When monoclinic TaNbVWTe₈ (Cm) ((100) biaxial strain, ε = +1.5%) is calculated with HSE06 (remark: doubtful), the net magnetic moment is 0.1 μB per atom. We ran TM on orthorhombic Fe₃Ir₁₃ (Amm2) and found that its net magnetic moment is 0.5 μB per atom. When cubic Mn₃Sn (Fm-3m) is calculated with PBEsol+SOC (remark: not the ground state), the net magnetic moment is 2.4 μB per atom. We ran r²SCAN on Fe12NiPd3 (Pm-3m) (on the lattice of Fe12Co3Ni) and found that its net magnetic moment is 2.3 μB per atom. When Fe4Ni3 (I4/mmm) is calculated with r²SCAN, the net magnetic moment is 1.9 μB per atom. We ran PBEsol on MnFe5CoGe (P2/m) (+2% biaxial strain in the (100) plane) and found that its net magnetic moment is 1.8 μB per atom. When orthorhombic Fe₄PtPdNi₂ (Cmmm) (under 10 GPa pressure) is calculated with r2SCAN+rVV10, the net magnetic moment is 1.7 μB per atom. We ran HSE06 on MnI3 (P63/mcm) (spins parallel) and found that its net magnetic moment is 1.0 μB per atom.